DFT results

Compound; Case; Method; Remark; Result
non-crystalline SiO₂ with 1 mol of OH per 6 mol of Si (simulation cell Si₃₆O₇₅H₆); one HCl molecule, saddle-point configuration at one amorphous cell's bottleneck, nearest atom 2.42 Å from the bottleneck center in the gas-free matrix, minimum penetrant–matrix distance H–O 2.29 Å; r2SCAN+rVV10; "the glass is a bond-switching model; a lower path may be missing"; "harmonic wavenumber ν̃ of the highest-frequency guest mode in a rigid glass matrix 2860 cm^-1; rigid-host harmonic frequency ω of guest mode 2 (in descending order of frequency) 390 cm^-1; harmonic wavenumber ν̃ of the 3rd highest guest mode in a rigid glass matrix 220 cm^-1; 4th highest harmonic frequency of the guest (host atoms fixed) 150 cm^-1; 5th highest harmonic frequency of the guest (host atoms fixed) 130 cm^-1"
a-SiCN:H with 39 at.% H (modeled as Si₃₆N₂₂C₂₈H₅₄); one CO2 molecule, most stable site in a single supercell, center 2.13 Å from the nearest unperturbed host atom, shortest guest–host distance d(C–H) = 2.25 Å, static; r2SCAN+rVV10; "the glass is a bond-switching model; for the intact gas, which may also react with the glass"; "7th highest harmonic frequency of the guest (host atoms fixed) 100 cm^-1; 8th highest harmonic frequency of the guest (host atoms fixed) 70 cm^-1; 9th highest harmonic frequency of the guest (host atoms fixed) 60 cm^-1"
a-SiO₂ (normal density, bond-switching model); one CO molecule, site of lowest insertion energy in one supercell, nearest atom of the unperturbed glass 3.03 Å from its center, tightest contact O–O 2.96 Å, thermal motion neglected; r2SCAN+rVV10; the glass is a bond-switching model; "harmonic wavenumber ν̃ of the highest-frequency guest mode in a rigid glass matrix 2170 cm^-1; rigid-host harmonic frequency ω of guest mode 2 (in descending order of frequency) 170 cm^-1; harmonic wavenumber ν̃ of the 3rd highest guest mode in a rigid glass matrix 130 cm^-1; 4th highest harmonic frequency of the guest (host atoms fixed) 120 cm^-1; 5th highest harmonic frequency of the guest (host atoms fixed) 80 cm^-1; 6th highest harmonic frequency of the guest (host atoms fixed) 60 cm^-1"
FSG dielectric (SiOF) with [F] = 7 at.% (Si₃₆F₈O₆₈); one NH3 molecule, most stable site in a single supercell, center 2.38 Å from the nearest unperturbed host atom, shortest guest–host distance d(N–Si) = 2.05 Å, static; r2SCAN+rVV10; the glass is a bond-switching model; "harmonic wavenumber ν̃ of the highest-frequency guest mode in a rigid glass matrix 3520 cm^-1; rigid-host harmonic frequency ω of guest mode 2 (in descending order of frequency) 3500 cm^-1; harmonic wavenumber ν̃ of the 3rd highest guest mode in a rigid glass matrix 3400 cm^-1; 4th highest harmonic frequency of the guest (host atoms fixed) 1640 cm^-1; 5th highest harmonic frequency of the guest (host atoms fixed) 1620 cm^-1; 6th highest harmonic frequency of the guest (host atoms fixed) 1300 cm^-1"
amorphous SiN:H network in which H makes up 20% of the atoms (Si₄₄N₆₂H₂₆ cell); one HF molecule, most stable site in a single supercell, center 2.1 Å from the nearest unperturbed host atom, shortest guest–host distance d(H–N) = 1.70 Å, static; r2SCAN+rVV10; "the glass is a bond-switching model; for the intact gas, which may also react with the glass"; "harmonic wavenumber ν̃ of the highest-frequency guest mode in a rigid glass matrix 3020 cm^-1; rigid-host harmonic frequency ω of guest mode 2 (in descending order of frequency) 890 cm^-1; harmonic wavenumber ν̃ of the 3rd highest guest mode in a rigid glass matrix 830 cm^-1; 4th highest harmonic frequency of the guest (host atoms fixed) 210 cm^-1; 5th highest harmonic frequency of the guest (host atoms fixed) 120 cm^-1; 6th highest harmonic frequency of the guest (host atoms fixed) 80 cm^-1"
phosphosilicate glass with one P to eight Si (modelled as Si32P4O74); one CO2 molecule, at one cell's lowest site, centred 2.86 Å from the nearest atom of the undisturbed glass, closest contact C to O 2.83 Å, at rest; r2SCAN+rVV10; the glass is a bond-switching model; "harmonic wavenumber ν̃ of the highest-frequency guest mode in a rigid glass matrix 2410 cm^-1; rigid-host harmonic frequency ω of guest mode 2 (in descending order of frequency) 1350 cm^-1; harmonic wavenumber ν̃ of the 3rd highest guest mode in a rigid glass matrix 640 cm^-1; 4th highest harmonic frequency of the guest (host atoms fixed) 630 cm^-1; 5th highest harmonic frequency of the guest (host atoms fixed) 110 cm^-1; 6th highest harmonic frequency of the guest (host atoms fixed) 100 cm^-1"
a-SiOCN (11 at.% H, Si₄₀O₄₀N₁₈C₁₀H₁₄ supercell); one CH4 molecule, at one cell's bottleneck, in a ring of 11 Si, 2 C, 2 N and 7 O atoms, centred 2.29 Å from the nearest atom of the undisturbed glass, closest contact H to H 1.88 Å, at the transition state; r2SCAN+rVV10; the glass is a bond-switching model; "7th highest harmonic frequency of the guest (host atoms fixed) 1350 cm^-1; 8th highest harmonic frequency of the guest (host atoms fixed) 1330 cm^-1; 9th highest harmonic frequency of the guest (host atoms fixed) 1320 cm^-1; 10th highest harmonic frequency of the guest (host atoms fixed) 530 cm^-1; 11th highest harmonic frequency of the guest (host atoms fixed) 330 cm^-1; 12th highest harmonic frequency of the guest (host atoms fixed) 260 cm^-1"
amorphous silicon oxycarbide with 9% C and no H (modelled as Si42C10O64); one Ne atom, at one cell's bottleneck, in a ring of 14 Si, 1 C and 13 O atoms, centred 2.97 Å from the nearest atom of the undisturbed glass, closest contact Ne to O 2.97 Å, at the transition state; r2SCAN+rVV10; "the glass is a bond-switching model; the top is approximate, as no saddle converged"; "harmonic wavenumber ν̃ of the highest-frequency guest mode in a rigid glass matrix 60 cm^-1; rigid-host harmonic frequency ω of guest mode 2 (in descending order of frequency) 30 cm^-1"
organosilicate glass (SiCOH) with CH3/Si = 1 (Si₂₂C₂₂O₃₃H₆₆ model); one H2O molecule, most stable site in a single supercell, center 2.72 Å from the nearest unperturbed host atom, shortest guest–host distance d(H–O) = 2.14 Å, static; r2SCAN+rVV10; the glass is a bond-switching model; "harmonic wavenumber ν̃ of the highest-frequency guest mode in a rigid glass matrix 3810 cm^-1; rigid-host harmonic frequency ω of guest mode 2 (in descending order of frequency) 3690 cm^-1; harmonic wavenumber ν̃ of the 3rd highest guest mode in a rigid glass matrix 1630 cm^-1; 4th highest harmonic frequency of the guest (host atoms fixed) 430 cm^-1; 5th highest harmonic frequency of the guest (host atoms fixed) 350 cm^-1; 6th highest harmonic frequency of the guest (host atoms fixed) 260 cm^-1"
borophosphosilicate glass with three B and two P to 14 Si (modelled as Si28B6P4O75); one CO2 molecule, at one cell's bottleneck, in a ring of 8 Si, 1 B, 2 P and 11 O atoms, centred 1.85 Å from the nearest atom of the undisturbed glass, closest contact C to O 2.52 Å, at the transition state; r2SCAN+rVV10; the glass is a bond-switching model; "harmonic wavenumber ν̃ of the highest-frequency guest mode in a rigid glass matrix 2420 cm^-1; rigid-host harmonic frequency ω of guest mode 2 (in descending order of frequency) 1360 cm^-1; harmonic wavenumber ν̃ of the 3rd highest guest mode in a rigid glass matrix 640 cm^-1; 4th highest harmonic frequency of the guest (host atoms fixed) 600 cm^-1; 5th highest harmonic frequency of the guest (host atoms fixed) 260 cm^-1; 6th highest harmonic frequency of the guest (host atoms fixed) 220 cm^-1"
Si₃N₄ with an amorphous structure; one H2 molecule, most stable site in a single supercell, center 2.39 Å from the nearest unperturbed host atom, shortest guest–host distance d(H–N) = 2.24 Å, static; r2SCAN+rVV10; "a learned potential made the glass; for the intact gas, which may also react with the glass"; "harmonic wavenumber ν̃ of the highest-frequency guest mode in a rigid glass matrix 4360 cm^-1; rigid-host harmonic frequency ω of guest mode 2 (in descending order of frequency) 730 cm^-1; harmonic wavenumber ν̃ of the 3rd highest guest mode in a rigid glass matrix 610 cm^-1; 4th highest harmonic frequency of the guest (host atoms fixed) 550 cm^-1; 5th highest harmonic frequency of the guest (host atoms fixed) 460 cm^-1; 6th highest harmonic frequency of the guest (host atoms fixed) 430 cm^-1"
C₉₆H₅₄ model of a-C:H at 36 at% H; one CO2 molecule, saddle-point configuration at one amorphous cell's bottleneck, nearest atom 1.79 Å from the bottleneck center in the gas-free matrix, minimum penetrant–matrix distance O–H 1.90 Å; r2SCAN+rVV10; "the glass is a bond-switching model; for the intact gas, which may also react with the glass"; "7th highest harmonic frequency of the guest (host atoms fixed) 180 cm^-1; 8th highest harmonic frequency of the guest (host atoms fixed) 140 cm^-1"